First-principles data

freestanding HfO2 membrane with (112) faces and 8 cation layers, derived from the tetragonal P42/nmc polymorph, hkl for a 3.6 × 3.6 × 5.2 Å cell, ε_biax = +1.5%, bare
functional: one-shot HSE06 on r2SCAN+rVV10 orbitals and geometries
remark: not checked against measurements; it may have no barrier to the lower form; only metastable
surface energy (mean of both faces, relative to the equally strained crystal): 1.64 J/m2
energy relative to the bulk monoclinic (P21/c) phase without strain: 647.4 meV per cation